[r2SCAN] La2Pd2Pt [Immm]: average interband contribution to Im(ε) in the 800–2500 nm range = 23